Calculated properties

Within hybrid DFT (HSE06), GdCrIrO6 (P-31c) is found to have a largest sphere-integrated Gd moment magnitude of 6.87 Bohr magnetons, a largest sphere-integrated Cr moment magnitude of 2.33 Bohr magnetons, a largest sphere-integrated Ir moment magnitude of 1.14 Bohr magnetons and a largest sphere-integrated O moment magnitude of 0.18 Bohr magnetons.

Ca8NiAu2 (C2/m, #12) was studied in DFT (r2SCAN), where its ε_2 at 3 eV excluding the intraband (Drude) term equals 2.8 and its ε_2 at 5 eV excluding the intraband (Drude) term equals 2.8.

CeSb3S6 (P21/m) was studied in r2SCAN+rVV10, where its electron DOS effective mass equals 0.95 m_0, its conduction band effective density of states N_c at room temperature equals 2.3e+19 per cm³, its energy of the next same-spin conduction band above the lowest conduction band equals 0.36 eV, its energy offset to the CBM of the other spin channel equals 0.01 eV, its hole effective mass m_p* equals 12 m_0 and its m_dh* equals 5.6 m_0.

Within r2SCAN+rVV10, Ba2YAlSe5 (P-1) is found to have a stiffness coefficient c45 of -1.6 GPa, a stiffness coefficient c46 of -1.4 GPa and a stiffness coefficient c56 of 0.2 GPa.

K2HgSnS4 (C2, #5) was studied in r2SCAN+rVV10 shifted to the HSE06 gap, where its long-wavelength index of refraction equals 2.21, its ion-clamped dielectric constant equals 4.89, its index of refraction n for 589 nm light equals 2.33, its long-wavelength Δn equals 0.246, its Δn(589 nm) equals 0.268 and its Abbe number (ν_d) equals 13.

Within r2SCAN+rVV10, PdInBi3 (C2/m) is found to have an electron occupation of the 4d subshell per palladium atom of 9.3, an occupied Pd 4d band centre relative to E_F of -3.53 eV, an electron occupation of the 5s subshell per indium atom of 1.3, an occupied In 5s band centre relative to E_F of -5.40 eV, an electron occupation of the 5p subshell per indium atom of 1.8 and an electron occupation of the 6s subshell per bismuth atom of 1.9.

ScFe2GaC (Cmcm, #63) was studied in DFT (r2SCAN), where its electron occupation of the 4p subshell per gallium atom equals 2.6, its occupied Ga 4p band centre relative to E_F equals -3.07 eV, its electron occupation of the 2p subshell per carbon atom equals 3.4 and its occupied C 2p band centre relative to E_F equals -3.58 eV.

Within DFT (r2SCAN), Ti2PdIn (P4/mmm, #123) is found to have an ε_2 at 3 eV excluding the intraband (Drude) term of 12 and an ε_2 at 5 eV excluding the intraband (Drude) term of 14.

Within DFT (r2SCAN), Fe2IrPt (I4/mmm, #139) is found to have a lightness (L*) of 86, a redness (a*) of -1, a CIE b* of 0.00 and a chroma C* of 1.

Ca3La2Au2 (C2/m, #12) was studied in DFT (r2SCAN), where its net magnetic moment μ equals 0.00 μ_B/atom.

Sc4HfIr5 (P4/mmm, #123) was studied in DFT (r2SCAN), where its Drude plasma frequency equals 5.08 eV, its square root of the mean-square Fermi velocity equals 7.59 ×10⁵ m/s, its electrical resistivity times electron MFP equals 15.3 ×10⁻¹⁶ Ω m², its lowest plasma frequency ω_p equals 3.30 eV, its highest plasma frequency ω_p in any direction equals 7.46 eV and its electrical resistivity times electron mean free path (ρ·λ) for transport along the best axis equals 7.46 ×10⁻¹⁶ Ω m².

Within DFT (r2SCAN), CaZn2Al4 (Cmmm) is found to have a bare Drude plasma energy of 6.38 eV, a minimum principal-axis bare plasma energy ħω_p,min of 4.55 eV, an energy of the lowest-lying plasmon of 13.77 eV, a plasmonic figure of merit −ε′/ε″ at 633 nm of 0.45, an α_s (opaque sample) of 27 % and a daylight transmittance of a 10 nm film of 12 %.

Within DFT (r2SCAN), ScNi12B6 (R-3m, #166) is found to have a partial DOS of Sc 3d states at E_F per eV and Sc atom of 0.59, a partial DOS of Ni 3d states at E_F per eV and Ni atom of 0.51 and a partial DOS of B 2p states at E_F per eV and B atom of 0.25.

NaCoInF6 (P-31c, #163) was studied in r2SCAN+U, where its formation energy per atom equals -2.71 eV per atom.

Within DFT (r2SCAN), MnRuRhAl (F-43m, #216) is found to have a mean Bader charge on manganese atoms of 0.80 e, a mean Bader charge on ruthenium atoms of -1.33 e, a mean Bader charge on rhodium atoms of -1.43 e and a mean Bader charge on aluminum atoms of 1.96 e.

CuPd5Te8 (F-43m, #216) was studied in r2SCAN+rVV10, where its mean Bader charge on copper atoms equals 0.18 e, its mean Bader charge on palladium atoms equals -0.15 e and its mean Bader charge on tellurium atoms equals 0.07 e.

AlB12H12 (P-1, #2) was studied in r2SCAN+rVV10, where its shortest B–H bond length equals 1.19 Å and its shortest Al–H bond length equals 1.91 Å.

Within r2SCAN+rVV10, AgAlTeSe (I212121, #24) is found to have an electron occupation of the 4d subshell per silver atom of 9.9, an Ag 4d-band center vs. VBM (occupied states) of -3.29 eV, an electron occupation of the 3p subshell per aluminum atom of 1.7, an electron occupation of the 5s subshell per tellurium atom of 1.7, a Te 5s-band center vs. VBM (occupied states) of -11.06 eV and an electron occupation of the 5p subshell per tellurium atom of 4.6.

KBiHgBr6 (P312, #149) was studied in r2SCAN+rVV10, where its Hg 5d-band center vs. VBM (occupied states) equals -5.32 eV, its electron occupation of the 4p subshell per bromine atom equals 5.5 and its Br 4p-band center vs. VBM (occupied states) equals -1.27 eV.

BaSr2Ga (I4/mmm, #139) was studied in DFT (r2SCAN), where its mean Bader charge on barium atoms equals 0.89 e, its mean Bader charge on strontium atoms equals 0.44 e and its mean Bader charge on gallium atoms equals -1.77 e.

Within DFT (r2SCAN), Sr2MgAg3As4 (P-4m2) is found to have a density of states at the Fermi level of 0.13 per eV per atom.

Ba3Pd2Bi3 (Cmcm, #63) was studied in r2SCAN+rVV10, where its partial DOS of Ba 5d states at E_F per eV and Ba atom equals 0.24, its partial DOS of Pd 4d states at E_F per eV and Pd atom equals 0.28, its partial DOS of Bi 6s states at E_F per eV and Bi atom equals 0.020 and its partial DOS of Bi 6p states at E_F per eV and Bi atom equals 0.44.

Within r2SCAN+U, VO2 (P21/c, #14) is found to have a formation energy per atom of -2.44 eV per atom. Experiment gives VO2 (alpha, monoclinic, P21/c) a formation enthalpy of -717.6 kJ/mol, or -2.479 eV/atom (298 K).

Bi2FePdO6 (P21/c, #14) was studied in hybrid DFT (HSE06), where its theoretical direct band gap equals 1.80 eV.

RbSc2Br6 (C2/m, #12) was studied in hybrid DFT (HSE06), where its theoretical direct band gap equals 1.54 eV.

CaLa5S6 (C2/m, #12) was studied in r2SCAN+rVV10, where its σ_abs/V for a small spherical nanoparticle in water at λ = 400–700 nm equals 38 μm²/μm³ and its σ_abs/V for a small spherical nanoparticle in water at λ = 700–1350 nm equals 18 μm²/μm³.

Na2TcCl2F4 (C2/m, #12) was studied in DFT (r2SCAN), where its magnitude of the Tc quadrupole coupling constant equals 19.4 MHz, its highest ν_NQR(Tc) equals 3.20 MHz, its Cl-site V_zz equals 15.3 ×10²¹ V/m², its η_Q(Cl) equals 0.41, its magnitude of the Cl quadrupole coupling constant equals 30.2 MHz and its highest ν_NQR(Cl) equals 15.5 MHz.

Sr2HgO2Br2 (C2/m, #12) was studied in r2SCAN shifted to the HSE06 gap, where its long-wavelength index of refraction equals 1.91, its ion-clamped dielectric constant equals 3.64, its index of refraction n for 589 nm light equals 1.95, its long-wavelength Δn equals 0.082, its Δn(589 nm) equals 0.090 and its Abbe number (ν_d) equals 32.

Within DFT (r2SCAN), ScMg2Pd3 (P4/mmm, #123) is found to have a formation energy per atom of -0.79 eV per atom.

Within r2SCAN+U, BaCrF5 (C2/c) is found to have a T_CW of -11 K.

Cu2MnSnTe3S (Cm) was studied in r2SCAN+rVV10, where its net magnetic moment μ equals 0.00 μ_B/atom.

Within r2SCAN+rVV10, K2GeSe3 (P-1, #2) is found to have a slope of E_g versus pressure of -2.8 meV/GPa, a theoretical V(dE_g/dV) of 0.05 eV, a theoretical volume deformation potential of the minimum direct band gap of -0.34 eV and a B of 17.7 GPa.